Simulation summary

According to r2SCAN, the Pr0.6Ge0.4O1.7/GaN insulator-semiconductor interface (remark: a learned potential made the glass) has a dielectric layer mass density of 5.655 g/cc and an insulator ε∞ of 3.613.
According to r2SCAN, the Al0.6Si0.4O1.03N0.44/InP insulator-semiconductor interface (remark: a learned potential made the glass; this method failed its lab check) has a dielectric layer mass density of 2.577 g/cc and an insulator ε∞ of 2.729.
At the r2SCAN level, the MgZnO2/Si insulator-semiconductor interface (remark: a learned potential made the glass; this method failed its lab check) shows a dielectric layer mass density of 4.159 g/cc and an insulator ε∞ of 3.483.
According to r2SCAN, amorphous AlTaO4 on 4H-SiC (remark: a learned potential made the glass) has a dielectric layer mass density of 5.260 g/cc and an insulator ε∞ of 3.216.
According to r2SCAN, amorphous Al0.6Nd0.4O1.5 on Si (remark: a learned potential made the glass; this method failed its lab check) has a dielectric layer mass density of 4.710 g/cc and an insulator ε∞ of 3.250.
At the r2SCAN level, the Al2Hf2O7/GaN insulator-semiconductor interface (remark: a learned potential made the glass) shows a dielectric layer mass density of 6.537 g/cc and an insulator ε∞ of 3.517.
At the r2SCAN level, the Al0.5Y0.5O0.91N0.39/GaN insulator-semiconductor interface (remark: a learned potential made the glass) shows a dielectric layer mass density of 4.109 g/cc and an insulator ε∞ of 3.875.
At the r2SCAN level, amorphous Hf0.7Sc0.3O1.85 on GaN (remark: a learned potential made the glass) shows a dielectric layer mass density of 7.627 g/cc and an insulator ε∞ of 4.119.
According to r2SCAN, the B0.7Ga0.3O1.5/single-layer MoS2 insulator-semiconductor interface (remark: a learned potential made the glass; this method failed its lab check) has a dielectric layer mass density of 2.505 g/cc and an insulator ε∞ of 2.291.
According to r2SCAN, the Al2Sn2O7/AlGaAs2 insulator-semiconductor interface (remark: a learned potential made the glass; this method failed its lab check) has a dielectric layer mass density of 4.814 g/cc and an insulator ε∞ of 3.376.
According to r2SCAN, the Si0.9Zr0.1O1.22N0.52/GaN insulator-semiconductor interface (remark: a learned potential made the glass) has a dielectric layer mass density of 2.678 g/cc and an insulator ε∞ of 2.774.
At the r2SCAN level, amorphous BInO3 on 4H-SiC (remark: a learned potential made the glass) shows a dielectric layer mass density of 4.615 g/cc and an insulator ε∞ of 3.122.
According to r2SCAN, the Si0.9Al0.1O1.95/Si insulator-semiconductor interface (remark: a learned potential made the glass; this method failed its lab check) has a dielectric layer mass density of 2.259 g/cc and an insulator ε∞ of 2.162.
At the r2SCAN level, the La0.7Ta0.3O1.54N0.17/GaN insulator-semiconductor interface (remark: a learned potential made the glass) shows a dielectric layer mass density of 6.700 g/cc and an insulator ε∞ of 4.281.
According to r2SCAN, the La0.7Be0.3O0.82N0.35/GaSb insulator-semiconductor interface (remark: a learned potential made the glass; this method failed its lab check) has a dielectric layer mass density of 5.632 g/cc and an insulator ε∞ of 4.814.
At the r2SCAN level, the Sc0.6Y0.4O0.91N0.39/GaN insulator-semiconductor interface (remark: a learned potential made the glass) shows a dielectric layer mass density of 4.204 g/cc and an insulator ε∞ of 4.769.
At the r2SCAN level, amorphous Tm0.7Al0.3O1.29N0.14 on GaN (remark: a learned potential made the glass) shows a dielectric layer mass density of 7.648 g/cc and an insulator ε∞ of 3.721.
According to r2SCAN, the Ga0.7Ta0.3O1.8/GaN insulator-semiconductor interface (remark: a learned potential made the glass) has a dielectric layer mass density of 5.686 g/cc and an insulator ε∞ of 3.416.
According to r2SCAN, amorphous La0.8Zr0.2O1.6 on Si3Ge (remark: a learned potential made the glass; this method failed its lab check) has a dielectric layer mass density of 6.028 g/cc and an insulator ε∞ of 4.279.
According to r2SCAN, the Nd0.9Si0.1O1.55/GaN insulator-semiconductor interface (remark: a learned potential made the glass) has a dielectric layer mass density of 6.314 g/cc and an insulator ε∞ of 3.924.
At the r2SCAN level, the Al0.6Si0.4O0.68N0.68/Si insulator-semiconductor interface (remark: a learned potential made the glass; this method failed its lab check) shows a dielectric layer mass density of 2.615 g/cc and an insulator ε∞ of 3.040.
According to r2SCAN, the Hf0.9Sc0.1O1.95/GaP insulator-semiconductor interface (remark: a learned potential made the glass; this method failed its lab check) has a dielectric layer mass density of 8.464 g/cc and an insulator ε∞ of 4.087.
According to r2SCAN, amorphous Y0.7B0.3O1.5 on 4H-SiC (remark: a learned potential made the glass) has a dielectric layer mass density of 4.360 g/cc and an insulator ε∞ of 3.349.
At the r2SCAN level, amorphous Ga2O3 on 4H-SiC (remark: a learned potential made the glass) shows a dielectric layer mass density of 4.987 g/cc and an insulator ε∞ of 3.396.